Within HSE06 on r²SCAN geometries, an O atom (bonded to 1 In and 3 Zn; 2.75 Å from the defect) at an O vacancy holding two H (charge +2; as one H on metal and a hydroxyl; the missing O was bonded to 1 In, 1 Ga and 1 Zn; nearest metals Zn at 1.9 Å, In at 2.1 Å, Ga at 2.7 Å, Zn at 3.4 Å and Zn at 3.4 Å) in underdense amorphous InGaZnO4 of density 5.53 g/cm³ (remark: such values missed their lab check; a learned potential made the glass; the sign means little, as η is near 1) is found to have a ¹⁷O quadrupolar coupling constant C_Q of 1.53 MHz.